Computed values

Crystal  Space group  Theory  Result
tetragonal Ag4Cu3(110) slab  #139  the study of adsorption in HSE06 (starting from r2SCAN's structures)  adsorption energy of O by HSE06 1.22 eV
trigonal HfZnN2(11-20) slab  #156  the study of adsorption in HSE06 (starting from r2SCAN+rVV10's structures)  adsorption energy of O by HSE06 1.45 eV; adsorption energy of S by HSE06 -0.44 eV; adsorption energy of O less that of S by HSE06 1.89 eV